Calculations on the band of the O-H stretch of weakly hydrogen-bonded OH bonded to Si (the higher in wavenumber of 2 such; one mode per cell) at the reacting site after the step O-SiMe3* + BCl3 → O-BCl2* + SiMe3Cl (earlier: SiMe3(NMe2) binds at O-H and loses NMe2 as HNMe2) on α-cristobalite SiO2(101) with 4.9 single silanols per nm² (1.6 nm² cell) with r²SCAN+rVV10 (remark: not checked against measurements; the product may have lower forms) yield an infrared intensity (per cell, field normal to the surface) of 46 km/mol.